Computed values

Within PBEsol on HSE06 geometries, S_C-Ti_Si in 4H-silicon carbide (4H polytype, charge 0, spin 1, on the quasi-cubic site of C and the quasi-cubic site of Si, about C3v symmetry, nucleus: Ti with 4 C at 2.05 to 2.50 Å and 1 S at 2.31 Å, part of the defect and with the most spin) (remark: not checked against measurements) is found to have a ⁴⁷Ti quadrupolar coupling constant of 25.2 MHz.
the reaction AlH(dmap)* → AlH* + dmap* on Ni(111) (dmap: 1-dimethylamino-2-propoxide) was studied in r²SCAN+rVV10//rev-vdW-DF2 (remark: this method puts whole depositions too far uphill), where its energy of reaction with all species adsorbed separately equals -0.30 eV.
gaseous Bi(NMe2)3 (name: tris(dimethylamido)bismuth) was studied in binary-encounter-Bethe (BEB) theory on G0W0 levels//ωB97X-D3(BJ) (remark: not checked against measurements), where its electron-impact TICS at 50 eV equals 30.5 Å², its electron-impact TICS at 70 eV equals 31.9 Å², its electron-impact TICS at 100 eV equals 30.6 Å², its electron-impact TICS at 200 eV equals 23.9 Å², its electron-impact TICS at 500 eV equals 13.8 Å² and its electron-impact TICS at 1000 eV equals 8.32 Å².
Within r²SCAN on HSE06 geometries, V_P-H_i in gallium phosphide (charge +1, spin 1/2, about Cs symmetry, nucleus: Ga with 3 P at 2.31 to 2.32 Å, 4.03 Å from the atom with the most spin, mean of 2 alike) (remark: this charge is never the stable one) is found to have a site spin magnetisation (Voronoi-cell integration) of 0.069 electrons.
zinc cluster containing 3 atoms, supported on molybdenum(110) (lowest heaped or upright form) was studied in r²SCAN+rVV10, where its shortest intracluster Zn–Zn distance equals 2.50 Å, its closest contact with a surface Mo atom equals 2.58 Å, its qB(cluster) equals -0.23 e, its net Hirshfeld spin moment of the cluster equals 0.0 μB and its adhesion energy relative to the free cluster frozen in its supported geometry (positive = bound) equals 4.47 eV.
Interstitial Ta at the Frank partial of vacancy type in cubic silicon (space group Fd-3m) (Burgers vector 1/3⟨111⟩, line along ⟨110⟩, fault plane (111), core structure: 5/7 ring, with every atom fourfold, one defect per 15.4 Å of line) was studied in HSE06 on r²SCAN geometries (remark: the same calculation in r2SCAN missed its lab check), where its Eb to the dislocation (Eb > 0 attractive), EF − E_VBM = 0.17 eV equals 1.49 eV and its Eb to the dislocation (Eb > 0 attractive), EF − E_VBM = 0.92 eV equals 2.03 eV.
the reaction N2H4* → 2 NH2* on Ir(111) precovered with 1.9 hfac per nm² (1.61 nm² cell, hfac: hexafluoroacetylacetonate) was studied in harmonic transition-state theory on r²SCAN+rVV10//rev-vdW-DF2 (remark: the same calculation in rev-vdW-DF2 missed its lab check on clean surfaces' barriers; the layer rearranges into a higher form than its reference, and a lower one may exist; the barrier may be too low, as DFT didn't follow the whole path), where its log10 of the reverse reaction rate per site in s⁻¹ at unit coverages and 300 °C equals -0.1.
Within RPBE on rescaled r²SCAN geometries, an isolated 0.64 nm thick (111) slab of cubic tantalum carbide (space group Fm-3m) (5 atomic layers, both faces Ta-terminated, 300 K, current along [1-21]) (remark: not checked against measurements) is found to have a Sharvin conductance per unit width with EF shifted by -0.2 eV of 8.99 G₀/nm, a Sharvin conductance per unit width with EF shifted by -0.1 eV of 9.08 G₀/nm, a Sharvin conductance per unit width with EF shifted by +0.1 eV of 6.26 G₀/nm and a Sharvin conductance per unit width with EF shifted by +0.2 eV of 5.94 G₀/nm.